transition-state theory on ωB97M-V//r2SCAN+rVV10 run on LiF(100), ligand transfer F* + SiCl2(CH3)2 → Cl* + SiFCl(CH3)2, which hands Cl to a top Li atom (originally bonded to 5 F), 1.18 nm² cell (remark: r2SCAN+rVV10 missed its lab check on barriers; a lower path may exist; the products lie above the transition state) finished: log10 of the rate constant of crossing the barrier in s⁻¹ (from the adsorbed state, 150 °C) = 1.8, log10 of the rate constant of crossing the barrier in s⁻¹ (from the adsorbed state, 250 °C) = 3.9, log10 of the rate constant of crossing the barrier in s⁻¹ (from the adsorbed state, 350 °C) = 5.3
transition-state theory on r2SCAN+rVV10 run on Ru(10-10) with 6.5 Cl per nm² on its terrace, etch step *RuO2 + *Cl → RuO2Cl(g) (the Ru is an adatom, and takes Cl from the terrace), 0.92 nm² cell (remark: not checked against measurements; r2SCAN+rVV10's magnetism here may be an artefact; the products lie above the transition state) finished: log10 of the rate constant of crossing the barrier in s⁻¹ (25 °C) = 3.9, log10 of the rate constant of crossing the barrier in s⁻¹ (250 °C) = 7.6, log10 of the rate constant of crossing the barrier in s⁻¹ (600 °C) = 9.7
transition-state theory on HSE06-D3(BJ)//r2SCAN+rVV10 with a CCSD(T) cluster correction run on α-cristobalite SiO2(101) with a single-silanol surface concentration of 4.9 × 10¹⁴ cm⁻², reaction O-H* + SiMe4 → O-SiMe3* + CH4 (first ligand exchange), 1.63 nm² cell (remark: r2SCAN+rVV10 missed its lab check on barriers) finished: log10 of the rate constant of crossing the barrier in s⁻¹ (from the adsorbed state, 300 °C) = -6.2, log10 of the rate constant of crossing the barrier in s⁻¹ (from the adsorbed state, 400 °C) = -3.7
transition-state theory on HSE06-D3(BJ)//r2SCAN+rVV10 run on amorphous InGaZnO4 surface with 6.9 OH groups per square nanometer, reaction O-H* + O-TaCl4* → (O)2TaCl3* + HCl (later ligand exchange; following O-H* + TaCl5 → O-TaCl4* + HCl; the grafted Ta is bonded to one O and one OH of the surface), 1.16 nm² cell (remark: r2SCAN+rVV10 missed its lab check on barriers; a lower path may exist; one patch of a glass that a learned potential made; the products lie above the transition state) finished: log10 of the rate constant of crossing the barrier in s⁻¹ (100 °C) = 4.2, log10 of the rate constant of crossing the barrier in s⁻¹ (200 °C) = 6.1, log10 of the rate constant of crossing the barrier in s⁻¹ (300 °C) = 7.4, log10 of the rate constant of crossing the barrier in s⁻¹ (400 °C) = 8.3